GeAsSe, sheet by HSE06@PBE → theoretical largest E_g near the Fermi energy 2.583 eV, theoretical energy of the lowest unoccupied state relative to the highest occupied state 2.583 eV
GaSe, V_Ga[0] in a sheet, 32-atom cell by HSE06 hybrid DFT → theoretical largest E_g near the Fermi energy 1.585 eV, net spin magnetization integrated over the cell 1 μB, maximum spin magnetic moment on a single atom 0.144 μB
SiSeS (Pban) by r2SCAN+D3(BJ) → theoretical largest E_g near the Fermi energy 2.231 eV, theoretical energy of the lowest unoccupied state relative to the highest occupied state 2.231 eV
Sb4S3Te3, neutral S-on-Te antisite (site 1 of 3) in a sheet, 20-atom cell by HSE06@PBE → theoretical largest E_g near the Fermi energy 1.356 eV, theoretical energy of the lowest unoccupied state relative to the highest occupied state 1.356 eV
ZrNBr, P_N in a sheet, 1 in 8 by HSE06@PBE → theoretical largest E_g near the Fermi energy 2.418 eV, theoretical energy of the lowest unoccupied state relative to the highest occupied state 2.418 eV
LiPF6 (R-3), Sb_P, 1 in 4 by DFT-LDA → theoretical largest E_g near the Fermi energy 5.303 eV, theoretical energy of the lowest unoccupied state relative to the highest occupied state 5.303 eV
Ge3Si3N8 (P-6) by HSE06@PBE → theoretical largest E_g near the Fermi energy 4.802 eV, theoretical energy of the lowest unoccupied state relative to the highest occupied state 4.802 eV
willemite-II Si3N4, Al_Si, 1 in 12 by DFT (PBEsol) → theoretical largest E_g near the Fermi energy 3.845 eV, theoretical energy of the lowest unoccupied state relative to the highest occupied state 0.000 eV; vs measured: undoped Si3N4 (amorphous): band gap = 5.0 eV (approximate value)
Al3NP2 (P3m1) by HSE06 hybrid DFT → theoretical largest E_g near the Fermi energy 0.854 eV, theoretical energy of the lowest unoccupied state relative to the highest occupied state 0.854 eV
SiC2N4 (Pn-3m), Al_C, 1 in 8 by PBE0 → theoretical largest E_g near the Fermi energy 4.050 eV, theoretical energy of the lowest unoccupied state relative to the highest occupied state 0.000 eV, net spin magnetization integrated over the cell 1 μB, maximum spin magnetic moment on a single atom 0.211 μB
Ba3SrH6N2Se12 (P-6), S_Se (2-fold site), 1 in 12 by HSE06@PBE (remark: doubtful) → theoretical largest E_g near the Fermi energy 0.755 eV
TiSiC2 (P3m1), V_C[0] (next to 1 Si and 3 Ti), 36-atom cell by DFT (PBEsol) → theoretical largest E_g near the Fermi energy 0.779 eV, theoretical energy of the lowest unoccupied state relative to the highest occupied state 0.000 eV